First-principles data

| Compound | Space group | Functional | Electron effective mass m* [m_0] |
|---|---|---|---|
| orthorhombic F2O4Rb5Ru | Amm2, orthorhombic | DFT (r2SCAN) | 18.00 |